{"compound": "monoclinic ScBiO3", "space_group": "Cc", "system": "(100) biaxial strain, ε = +1.5%", "method": "r2SCAN", "calculated band-gap energy [eV]": 3.32}
{"compound": "orthorhombic YCo", "space_group": "Cmcm", "system": "cell parameters taken from YGe", "method": "mBEEF", "net magnetization [Bohr magnetons per atom]": 0.41, "experiment": "YCo (amorphous): saturation moment per atom 0.3 μB (film, 4.2 K)"}
{"compound": "monoclinic MgV2O6", "space_group": "C2/m", "system": "under uniaxial strain of -1.2% in the [100] direction", "method": "HSE06", "remark": "doubtful: a label or description may not fit the structure that was computed", "calculated minimum direct band gap [eV]": 4.324}
{"compound": "TiPtS2Se2", "space_group": "P-3m1", "method": "HSE06+D3(BJ)", "heat of formation [eV per atom]": -0.97}